First-principles data

## free-standing (001) slab of polar orthorhombic (Pca21) Hf₀.₅Zr₀.₅O₂ with 6 cation layers, polar axis c, Hf and Zr in alternate planes, with 2 × (O replaced by 2 F) on each face per 26 Å² cell, faces named by its polarization as cut
r2SCAN+rVV10 results
remark: not checked against measurements; the film left that phase as it relaxed, and what it became depends on the search
average nearest-neighbour bond length in cation plane 1 starting from the polarisation's positive face: 2.086 angstrom
average nearest-neighbour bond length in cation plane 2 starting from the polarisation's positive face: 2.120 angstrom
average nearest-neighbour bond length in cation plane 3 starting from the polarisation's positive face: 2.117 angstrom
average nearest-neighbour bond length in cation plane 4 starting from the polarisation's positive face: 2.117 angstrom
average nearest-neighbour bond length in cation plane 5 starting from the polarisation's positive face: 2.120 angstrom
average nearest-neighbour bond length in cation plane 6 starting from the polarisation's positive face: 2.086 angstrom